Calculated properties

When neutral B in an interstitial position in Al₁₂Nb [#204] (26-atom supercell) is calculated with PBEsol, the greatest distance moved by any host atom is 0.319 Å. We ran r2SCAN+D4 on a neutral Ga monovacancy (site 3 of 3) in ordered Ga₁.₅Al₀.₅O₃ [#146] (40-atom cell, chemical potentials of the pure elements) (remark: doubtful: it includes the strain energy of another functional's geometry) and found that its ΔE_f is 9.87 eV.